Computed values

formula, symmetry, method, average interband dielectric loss factor ε″ over the 800–2500 nm band
Sr2CaGaO, P4/mmm, r2SCAN+rVV10, 8.3
BaRh4Ge6, I-42m, r²SCAN, 16
LiDySn, P63mc, r²SCAN, 15
Sc3Pd4Cd, R-3m, r²SCAN, 25
La6CoIrSn2, C2/m, r²SCAN, 24
Ti6Fe5, Immm, r²SCAN, 18
La2CuZn16, R3m, r²SCAN, 50
Sr3Au4P2, C2/m, r²SCAN, 3.7
SrPtZnGe2, I-4m2, r²SCAN, 19
FeCo2CuN, P4/mmm, r²SCAN, 25
La2Ni2Sb, P4/mbm, r²SCAN, 35
CaLaRhPd, Amm2, r²SCAN, 38
Ru2NbAl, P4/mmm, r²SCAN, 16
Ta3AsTe3, P63/m, r²SCAN, 21
ordered YGa1.5Al0.5, Cm, r²SCAN, 31
Ti5RuPd4, P4/mmm, r²SCAN, 47